Computed values

cyclo[CH2CH2CH2CH2CH2CH2]* → cyclo[CH2CH2CH2CH2CH2CH]* + H* on Mo(110) / RPBE//rev-vdW-DF2 (remark: the reactant is unbound in this method, so this means little) / forward barrier E_a,fwd, referenced to the adsorbed reactant 0.97 eV
elementary step HCOO* + * → HCO* + O* on Ru(0001) / r²SCAN+rVV10//rev-vdW-DF2 (remark: the same calculation in rev-vdW-DF2 missed its lab check) / forward barrier E_a,fwd, referenced to the adsorbed reactant 0.94 eV
dissociation of adsorbed COH into CO* and H* on Si-terminated t-MoSi2(112) (tetragonal) / r²SCAN+rVV10//rev-vdW-DF2 (remark: the same calculation in rev-vdW-DF2 missed its lab check) / forward barrier E_a,fwd, referenced to the adsorbed reactant 1.02 eV
reaction Rh(cyclo[CH2CHCHCHCHCH])(EtCp)* → Rh(EtCp)* + cyclo[CH2CHCHCHCHCH]* on Rh(211) / RPBE//rev-vdW-DF2 (remark: a bond is so stretched that an adsorbate may be little more than its pieces) / forward barrier E_a,fwd, referenced to the adsorbed reactant 0.20 eV
the reaction CH2CHCH* → CH2CHC* + H* on Ir(211) / RPBE//rev-vdW-DF2 / forward barrier E_a,fwd, referenced to the adsorbed reactant 0.97 eV